Co$_2$Tb$_2$I (P6$_3$/mmc), (0001) surface plane by RPBE => RPBE ΔE$_{ads}$(*H) -0.62 eV, RPBE ΔE$_{ads}$(*N) -1.44 eV, hydrogen adsorption energy minus nitrogen adsorption energy calculated with the RPBE functional 0.82 eV
Ta$_3$Zr$_2$MgC$_6$ (C2/m), slab: large by RPBE => RPBE ΔE$_{ads}$(*H) -0.38 eV, RPBE ΔE$_{ads}$(*S) -0.93 eV, hydrogen adsorption energy minus sulfur adsorption energy calculated with the RPBE functional 0.55 eV
AcKSiO$_4$ (Pnma), (210) surface plane by RPBE => RPBE ΔE$_{ads}$(*H) 1.03 eV
Fe6CoGe (R-3m), (0001) surface, slab: large by RPBE => RPBE ΔE$_{ads}$(*H) -0.37 eV, RPBE ΔE$_{ads}$(*N) -0.51 eV, hydrogen adsorption energy minus nitrogen adsorption energy calculated with the RPBE functional 0.14 eV